{"formula": "NaCu2VSe4", "sg": "P-42m", "xc": "HSE06", "E_form [eV/atom]": -0.75}
{"formula": "Li2Ta2SeTe3", "sg": "P3m1", "xc": "HSE06", "E_form [eV/atom]": -0.79}
{"formula": "Ti-Ag-Co-Cu compound TiAgCoCu", "sg": "Pmmm", "xc": "PBEsol", "E_form [eV/atom]": 0.04}
{"formula": "lead beryllium zinc telluride PbBeZn₂Te₄", "sg": "P3m1", "xc": "PET-MAD-S 1.6 (machine-learned potential)", "E_form [eV/atom]": -0.42}
{"formula": "V₂Cu₂Se₃S₃", "sg": "Pm", "xc": "r2SCAN", "E_form [eV/atom]": -0.57}
{"formula": "FeCuPb₂O₃S", "sg": "P4/nmm", "xc": "PBEsol", "E_form [eV/atom]": -0.89}
{"formula": "Ag-Ga compound Ag₅Ga₃", "sg": "C2/m", "xc": "PBEsol", "E_form [eV/atom]": -0.03}
{"formula": "Mn-Co compound Mn₁₅Co", "sg": "Cmmm", "xc": "SevenNet-0 (machine-learned potential)", "remark": "doubtful", "E_form [eV/atom]": -0.01}
{"formula": "C₁₀H₁₂N₂O₈Te₂", "sg": "P-1", "xc": "LDA", "remark": "doubtful: it includes the strain energy of another functional's geometry", "E_form [eV/atom]": -0.38}
{"formula": "Ga₂HgS₂Se₂", "sg": "P1", "xc": "PBEsol", "E_form [eV/atom]": -0.53}
{"formula": "SnCrSrCdO₆", "sg": "F-43m", "xc": "r2SCAN", "E_form [eV/atom]": -1.99}
{"formula": "calcium zirconium nitride CaZrN₂", "sg": "I4₁/amd", "xc": "r2SCAN+SOC", "remark": "doubtful: it includes the strain energy of another functional's geometry", "E_form [eV/atom]": -1.68}
{"formula": "ordered Zr₀.₅Ti₁.₅B", "sg": "P1", "case": "P1 chemical order, 41% hetero-pairs", "xc": "r2SCAN", "E_form [eV/atom]": -0.51}
{"formula": "tin platinum oxide SnPtO₄", "sg": "Cmmm", "xc": "mBEEF", "E_form [eV/atom]": -1.23}
{"formula": "cadmium oxide CdO", "sg": "Fm-3m", "xc": "RPA@r2SCAN", "E_form [eV/atom]": -1.24, "experiment": "formation enthalpy = -259.4 kJ/mol (298 K)"}
{"formula": "indium gallium aluminum antimonide In₂GaAl₂Sb₅", "sg": "I-4m2", "xc": "PBEsol", "E_form [eV/atom]": -0.08}
{"formula": "Fe-Co-Pt compound FeCo₃Pt", "sg": "P2₁/m", "xc": "r2SCAN+rVV10", "remark": "doubtful: it includes the strain energy of another functional's geometry", "E_form [eV/atom]": -0.08}
{"formula": "BaAg2MnS4", "sg": "I222", "xc": "MACE-MPA-0 (machine-learned potential)", "remark": "doubtful: it relaxed to a cell whose proportions differ from the given one's by over 8%", "E_form [eV/atom]": -0.73}
{"formula": "gold aluminum tin selenide AuAlSnSe₄", "sg": "P1", "xc": "AM05", "remark": "doubtful: it includes the strain energy of another functional's geometry", "E_form [eV/atom]": -0.33}
{"formula": "CoUPbBaO₆", "sg": "P4/nmm", "xc": "PBEsol", "E_form [eV/atom]": -2.25}
{"formula": "MgCdS2", "sg": "P3m1", "xc": "PBEsol", "E_form [eV/atom]": -1.03}
{"formula": "chromium titanium niobium nitride CrTi₂NbN₄", "sg": "R3m", "xc": "PBEsol", "E_form [eV/atom]": -1.42}
{"formula": "scandium bismuth sulfide Sc₂BiS", "sg": "R-3m", "xc": "vdW-DF3-opt1", "E_form [eV/atom]": -1.38}
{"formula": "C₁₆H₈O₃", "sg": "P2₁2₁2₁", "xc": "vdW-DF-cx", "remark": "doubtful: it includes the strain energy of another functional's geometry", "E_form [eV/atom]": -0.05}
{"formula": "Fe-Co-Sn compound FeCoSn", "sg": "P6₃/mmc", "xc": "PBEsol", "E_form [eV/atom]": 0.06}
{"formula": "potassium strontium phosphide KSrP", "sg": "P4/nmm", "xc": "r2SCAN", "E_form [eV/atom]": -0.87}
{"formula": "V₃CP", "sg": "Cmcm", "xc": "r2SCAN-L", "remark": "doubtful: it includes the strain energy of another functional's geometry", "E_form [eV/atom]": -0.74}
{"formula": "Pt₃Hf₂SSe₉", "sg": "Cm", "xc": "rMS-RPBEl", "remark": "doubtful: it includes the strain energy of another functional's geometry", "E_form [eV/atom]": -0.68}
{"formula": "hafnium platinum selenide HfPt₂Se₆", "sg": "C2/m", "xc": "rev-vdW-DF2", "E_form [eV/atom]": -0.65}
{"formula": "Hf3Sc3Rh4In6", "sg": "Amm2", "xc": "PBEsol", "E_form [eV/atom]": -0.66}
{"formula": "Pd-Ag-Sn compound PdAgSn₆", "sg": "R-3", "xc": "r2SCAN+rVV10", "remark": "doubtful: it includes the strain energy of another functional's geometry", "E_form [eV/atom]": 0.00}
{"formula": "MgInGaTe4", "sg": "I-4", "xc": "PBEsol", "E_form [eV/atom]": -0.44}